Computed values

[TPSSh] hexagonal Ca₄N₂ClI [P-6m2, No. 187]: calculated band-gap energy = 3.14 eV
[HSE06] monoclinic Al₂Sr₃As₃P [C2, No. 5], +2.4% uniaxial strain along [100], other dimensions held: calculated lowest direct band-gap energy E_dir = 1.857 eV, E_strained − E_unstrained = 4.147 meV per atom, uniaxial stress (tension positive) = 2.004 GPa
[PBEsol] rhombohedral AlGaZn₃Se₆ [R3m, No. 160]: formation energy = -0.62 eV/atom
[GAM] rhombohedral AlGa₅P₂As₄ [R3, No. 146]: incompressibility = 62 GPa
[SevenNet-l3i5 (machine-learned potential)] orthorhombic PbTiZrN₂ [Cmcm, No. 63] (remark: doubtful: it relaxed to a cell whose proportions differ from the given one's by over 8%): formation energy = -0.94 eV/atom
[HSE06] monoclinic ordered Sr₀.₅Ba₀.₅O₂ [C2/m, No. 12]: calculated band-gap energy = 4.08 eV
[HSE06] monoclinic NbCuO₃ [C2/m, No. 12], +2.4% biaxial strain in the (001) plane: calculated band-gap energy = 2.09 eV [measured: unstrained NbCuO3 (C2/m): band gap = 2.0 eV (approximate value)]
[HSE06] cubic Co₄V₄Si₃Ge [P-43m, No. 215]: mixing energy relative to VCoGe and VCoSi in the F-43m structure = 1.119 meV per atom, mh* (harmonic average over directions) = 1.308 m_0
[LDA] trigonal Al₂Ga₄P₅Sb [P3m1, No. 156] (remark: doubtful: it includes the strain energy of another functional's geometry): formation energy = -0.33 eV/atom
[r²SCAN] orthorhombic Mo₃ZrB₄ [Pmm2, No. 25]: electron-phonon resistivity at 300 K = 25.2 micro-ohm cm
[PBEsol] tetragonal Al₅CoLa [P4/mmm, No. 123]: atomic volume = 18.2 Å3/atom
[PET-OMat-S (machine-learned potential)] tetragonal Zr₅TiN₆ [P4/mmm, No. 123]: formation energy = -1.78 eV/atom